DFT results

Calculations on tetragonal CaFeCo₈Si₄ (I4/mcm, #140) with r2SCAN yield a magnetic moment per atom of 0.8 Bohr magnetons per atom.

With r2SCAN, we obtain for HfMnSb (F-43m) a crystal density of 9.63 g/cm^3, a decomposition energy ΔEd (compound minus competing phases) of 244 meV/atom, an atomisation energy per atom of 4.22 eV per atom and an electronic DOS g(EF) of 1.14 per eV per atom.

With r²SCAN+U, we obtain for Cu5Sc2AlF24 (P2/m) a V/N of 16 Å³ per atom.

With r²SCAN+rVV10, we obtain for RbInTe2 (C2/c) a bulk modulus K of 19 GPa.

With HSE06, we obtain for trigonal NaTcPO₅ (P321, #150) a theoretical Eg of 2.9 eV.

Calculations on the (10-1) surface of Bi2Mg10Te7 (P21) with r²SCAN+rVV10 yield a surface energy of 0.4 J m⁻².

Calculations on rhombohedral MnWN₂ (R3m, #160) with r2SCAN yield a shear modulus G of 92 GPa and a modulus of elasticity in tension of 248 GPa.

With DD-r²SCANH, we obtain for cubic CaSO₄ (P2₁3, #198) a theoretical Eg of 10.4 eV.

Calculations on trigonal ScHf(CN₂)₂N (P3c1, #158) with r²SCAN+rVV10 yield a V/N of 13 Å³ per atom.

With r2SCAN, we obtain for Ba2Al2Se5 (Pbca) a ΔEf of -1.7 eV per atom.

Calculations on monoclinic LaMgNiN₃ (C2/m, #12) with r2SCAN yield a magnetic moment per atom of 0.0 Bohr magnetons per atom.

With r²SCAN+rVV10, we obtain for tetragonal Fr₄Sr₃CaBi₄ (P4/nmm, #129) a theoretical smallest direct gap of 1.02 eV.

With r2SCAN, we obtain for triclinic Li₃MgTi₆V₂N₁₂ (P1̄, #2) a magnetic moment per atom of 0.0 Bohr magnetons per atom.

Calculations on orthorhombic NaFe₂CrOF₈ (Pnma, #62) with r²SCAN+U yield a shear modulus G of 42 GPa and a modulus of elasticity in tension of 98 GPa.

With r2SCAN, we obtain for hexagonal GdCo₃B₂ (P6/mmm, #191) a ΔEf of -0.4 eV per atom.

With r²SCAN+rVV10, we obtain for VBSeS3 (C2/m) a V/N of 19 Å³ per atom.

With PET-MAD, harmonic, on a structure that the potential relaxed and DFT didn't, we obtain for AuGeN (P21/m) a lowest Γ-point optical phonon frequency from a machine-learned potential (negative if imaginary) of 7 cm^-1, a ML-potential frequency of the top Gamma-point phonon excluding the LO shift of 912 cm^-1, a MLIP-predicted frequency of the softest cell-doubling mode (negative for an unstable mode) of -33 cm^-1, a MLIP minimum phonon frequency ω_min (negative if imaginary, otherwise 0) of -33 cm^-1 and a maximum phonon frequency (machine-learning potential) of 934 cm^-1.

Calculations on monoclinic Mn₂IF₃ (C2, #5) with r²SCAN+U yield a crystal density of 2.62 g/cm^3 and a decomposition energy ΔEd (compound minus competing phases) of 173 meV/atom.

With r2SCAN, we obtain for orthorhombic CuZr₂O₅ (Cmmm, #65) a V/N of 14 Å³ per atom.

With r²SCAN+U, we obtain for rhombohedral Ba₃VO₄(PO₄) (R3m, #160) a crystal density of 5.18 g/cm^3 and a decomposition energy ΔEd (compound minus competing phases) of 6 meV/atom.

With r²SCAN+rVV10, we obtain for B4CN4 (Cm) a shear modulus G of 103 GPa and a modulus of elasticity in tension of 251 GPa.

With r²SCAN+U, we obtain for Cr2O3 (R32) a shear modulus G of 121 GPa and a modulus of elasticity in tension of 308 GPa. In experiments on Cr2O3 (R-3c), the Young's modulus is 283 GPa (bulk oxide). In experiments on Cr2O3 (α-alumina structure, R-3c), the shear modulus is 130 GPa (polycrystal, 300 K).

Calculations on ZnMn2SiS5 (Cmm2) with r²SCAN+rVV10 yield a ΔEf of -0.9 eV per atom.

With r²SCAN+U, we obtain for monoclinic Ba₂MnF₇ (C2/m, #12) a V/N of 16 Å³ per atom.